| compound | space group | method | remark | formation enthalpy [eV/atom] |
|---|---|---|---|---|
| PtCuPS2 | Cmc2_1, no. 36 | optB88-vdW | - | -0.52 |
| tungsten molybdenum nitride WMoN2 | P-6m2, no. 187 | HSE06 | - | -0.15 |
| AlYAg2 | Fm-3m | HSE06 | - | -0.37 |
| Pb2MgSbP | Cmc2_1, no. 36 | HSE06 | - | -0.13 |
| potassium sodium silver oxide KNa2AgO2 | I4/mmm, no. 139 | PBEsol | - | -1.01 |
| thallium tin selenide Tl2SnSe3 | P-1, no. 2 | SOGGA | doubtful: it includes the strain energy of another functional's geometry | -0.32 |
| strontium tantalum chloride SrTaCl7 | P2_1/m, no. 11 | r2SCAN+rVV10 | doubtful: it includes the strain energy of another functional's geometry | -1.90 |
| SrCa2NP | P4/mmm, no. 123 | rSCAN | doubtful: it includes the strain energy of another functional's geometry | -1.11 |
| intermetallic Ta4IrCd3 | Pmmm, no. 47 | SevenNet-0 (machine-learned potential) | doubtful: it relaxed to a cell whose proportions differ from the given one's by over 8% | 0.10 |
| intermetallic NiPdTi2 | Pm, no. 6 | RPA@r2SCAN | doubtful: it includes the strain energy of another functional's geometry | -0.42 |
| Ge2Sn4Se5Te | P3m1, no. 156 | LDA | doubtful: it includes the strain energy of another functional's geometry | -0.33 |
| zirconium platinum silicide Zr7PtSi8 | Cm, no. 8 | PBEsol | - | -0.86 |